Task: estimate the r²SCAN+rVV10 result for the reaction 1/2 Cl2(g) → Cl(surface) on otherwise bare (10-10) surface of β-Si$_3$N$_4$ with 4.5 Cl adatoms per nm² (in-plane supercell area: 1.32 nm2) (remark: not checked against measurements; a rebuilt layer, which a real surface needn't reach).
Answer: ΔE$_r$ averaged over coverage from 0 to this value -2.63 eV and mean energy change of the reaction on going from 3.0 nm⁻² to this coverage -1.50 eV